Formula & Symmetry & Case & Method & Remark & Result & experimental value \\
\hline
TaIr & Pmma & Cu substituting for Ir (site 1 of 2), 1 in 12 & PBEsol & - & ΔE$_{sub}$ 1.4 eV & - \\
CrB-type LaGa & Cmcm & (100) surface, 6.7 Å film & MS-PBEl & - & electronic DOS in a window of about ±0.2 eV centered on the Fermi energy 1.228 states/eV per atom & - \\
Ag3InGa2Se6 & C2/m & - & PBEsol & - & average distance d$_{avg}$ from In to the 6 nearest atoms 2.767 Å; average distance d$_{avg}$ from Ga to the 6 nearest atoms 2.643 Å & - \\
(100) monoclinic Ga$_{5}$P$_{2}$As$_{2}$Sb surface & C2, #5 & slab thickness = 17.9 Å & LDA & - & conduction band minimum below the vacuum level 4.0 eV & - \\
zinc-blende gallium phosphide & - & Mo dopant on a Ga site, substitution level 1/16 & r²SCAN & - & ΔE$_{sub}$ 2.4 eV & - \\
trigonal Ta$_{2}$Nb$_{3}$VC$_{3}$ & P3m1, #156 & - & HSE06 & - & electronic DOS in a window of about ±0.4 eV centered on the Fermi energy 0.265 states/eV per atom & - \\
(100) tetragonal BaAgBi surface & P4/nmm, #129 & slab thickness = 7.5 Å & r2SCAN+D3(BJ)-ATM & - & VBM depth below vacuum 3.4 eV & - \\
FeHgO & C2/m & - & PBEsol & - & magnetic moment 1.0 μB/atom & - \\
PtPS & P213 & Se substituting for S, 1 in 16 & r²SCAN & - & electronic DOS in a window of about ±0.4 eV centered on the Fermi energy 0.455 states/eV per atom & - \\
monoclinic SrCuMnTe$_{3}$ & P2$_{1}$/m, #11 & - & LDA & - & electronic DOS in a window of about ±0.4 eV centered on the Fermi energy 0.456 states/eV per atom; spin polarisation near the Fermi level 62.66 %; maximum local spin moment 3.781 μ_B & - \\
CdAl2SnO6 & P-3m1 & neutral O vacancy (next to 1 Al), 30-atom cell, from the pure elements & PBEsol+D3(BJ) & doubtful: it includes the strain energy of another functional's geometry & formation enthalpy 2.6 eV & - \\
(100) monoclinic Ge$_{2}$Si surface & P2$_{1}$, #4 & 11.7 Å thick hydrogen-passivated film & MACE-MPA-0 (machine-learned potential) & - & surface formation energy with respect to the bulk and H$_{2}$ molecules 0.138 J/m^2 & - \\
(100) triclinic SbAlTe$_{3}$ surface & P$\bar{1}$, #2 & slab thickness = 8.1 Å & PBEsol & - & surface formation energy 0.1 J/m^2 & - \\
orthorhombic Sc$_{2}$Ru$_{3}$In & Cmmm, #65 & - & HSE06 & - & calculated VBM–CBM gap 0.0 eV & - \\
tetragonal GaAl$_{3}$As$_{4}$ & I$\bar{4}$2m, #121 & Sn dopant on an Al site (site 1 of 2), substitution level 1/15 & BLYP & - & calculated maximum bandgap in the neighbourhood of the Fermi energy 1.478 eV; calculated HOMO-LUMO energy gap ΔE$_{HL}$ 0.000 eV & undoped Ga0.25Al0.75As (alloy, F-43m): band gap 2.0 eV (300 K, indirect, Schottky barrier photoresponse) \\
RhPdAs & - & (10$\bar{1}$0) surface slab, with a thickness of about 11 Å, orientation given in the ordered crystal's own axes & r²SCAN & - & vacuum work function 4.7 eV & - \\